DFT results

Sn<sub>8</sub>Ge<sub>2</sub>S<sub>9</sub>Se (P1), neutral antisite Sn on the Ge sublattice (next to 5 S and 1 Se), 40-atom cell, from the pure elements by hybrid DFT (HSE06) (remark: doubtful: it includes the strain energy of another functional's geometry) -> energy of formation -0.31 eV
NaFeGe<sub>2</sub>O<sub>6</sub>(110) slab (C2/c), 13.1 Å film by DFT-LDA (remark: not the ground state) -> maximum site-projected spin moment 4.138 μB